Computed values

We ran r2SCAN+rVV10 on the (110) surface of KAlTe2 in I4/mcm (ending in half a plane of K over Te) and found that its outer atoms move out from slab middle (K) is -0.34 Å.